Simulation summary

Si (C2/m), Al substituting for Si (site 1 of 4), 3.12% Al by r2SCAN → lattice parameter along the a axis 13.88 Å, lattice constant b 3.863 Å, c-axis length 6.341 Å, mean dopant-site bond length (CN = 4) 2.439 Å, relative change in mean atomic volume 0.697 %
MgBeZn2Te4 (P3m1, trigonal), (11-20) surface, 10.6 Å film by r2SCAN+SOC (remark: doubtful: it includes the strain energy of another functional's geometry) → surface formation energy 0.2 J/m²
Ca4InSb (P4/mmm, tetragonal), Sn_Sb, 1 in 4 by r2SCAN → lattice parameter along the a axis 5.336 Å, c-axis length 7.592 Å, mean dopant-site bond length (CN = 8) 3.247 Å, relative change in mean atomic volume 0.546 %
Co2NiCuAl4 (Amm2, orthorhombic), Cu_Ni^{0}, 32-atom cell by SG4 → D(E) averaged from about 0.4 eV below to about 0.4 eV above EF 0.474 states/eV per atom
Pt2AuAg8 (C2/m, monoclinic), (100) surface, 21.0 Å film by HSE06 → WF 4.8 eV
La2InGa (P4/mmm, tetragonal), (110) surface, 10.7 Å film by r2SCAN → D(E) averaged from about 0.2 eV below to about 0.2 eV above EF 0.834 states/eV per atom
CsBe2I5 (C2, monoclinic), Te_I (site 1 of 3), 1 in 20 by TM → net magnetic moment of the simulation cell (spin only) 1 μB, maximum site-projected spin moment 0.419 μB
Sc2Te3 (P-1, triclinic) by r2SCAN → lattice parameter along the a axis 7.178 Å, lattice constant b 7.186 Å, c-axis length 13.82 Å
Ba2CaRuO6 (Fm-3m, cubic), (110) surface, 8.8 Å film by HSE06 (remark: not the ground state) → spin polarization near the Fermi level 100 %, maximum site-projected spin moment 1.846 μB
Sc2HfNiCu2Al3 (Cm, monoclinic), V_Al^{0} (site 2 of 2), 27-atom cell, from the pure elements by PBEsol → energy of formation 2.8 eV
Y2ScAlN4 (I-4, tetragonal) by PBEsol → ε∞ (isotropic average) 6.523, polarization-averaged long-wavelength refractive index 2.554
CuMnNiGeO6 (R3) by r2SCAN (remark: not the ground state) → volume per atom 10 Å3/atom